r2SCAN meta-GGA predicts that hexagonal CaRh2Ge in P63/mmc, #194 has a worst-axis ρ0λ of 31.8 ×10⁻¹⁶ Ω m². r2SCAN+rVV10 predicts that monoclinic Ba19In9N9 in C2/m, #12 has a 2p orbital population per N atom (occupied states) of 4.7 and an occupied N 2p band centre relative to EF of -1.14 eV.